Simulation summary

Nb₂Cu in I4/mcm, (1 0 1)-oriented surface, 5.7 Å thin film
functional: DFT (r2SCAN)
density of states within about 0.2 eV of the Fermi level: 1.121 states/eV per atom